We ran GGA-PBEsol on Ir4Mn5 (I4/mmm, tetragonal) (at p = 12 GPa) (remark: not the ground state) and found that its atomic volume is 12 Å3/atom.
We ran PET-MAD-S 1.6+D3(BJ) (machine-learned potential) on epsilon-indium monoselenide (P-6m2, hexagonal) and found that its atomic volume is 29 Å3/atom.